Formula, Symmetry, System, Method, Remark, Result
monoclinic BClBrI, "P2_1/m, no. 11", (010) in-plane biaxial strain of -0.5%, HSE06+D3, -, lattice parameter a 6.682 Å; length of lattice vector b 7.369 Å; c 6.717 Å; density ρ 2.889 g/cm³; average distance from each atom to its closest neighbor 1.866 Å; minimum distance from Cl to its nearest neighbors 1.728 Å
rhombohedral Mg3Hg4Se2Te5, "R3m, no. 160", -, PET-OMAD-S (machine-learned potential), without LO-TO splitting, highest optical phonon frequency at Γ 285 1/cm